DFT results

aqueous [Sr(H2PO4)(H2O)7]⁺ ion, square antiprismatic, singlet, ligand bound by 1 phosphoryl O, protonated at phosphoryl O ×2; ligand, in any protonation state: phosphate
functional: ωB97M-V/SMD//B3LYP-D4 with no outer waters
Wiberg bond order from Sr to the ligand's phosphoryl O: 0.06
min. Sr–O(aqua) Wiberg bond order (WBO): 0.04
largest Sr–water Wiberg bond order: 0.05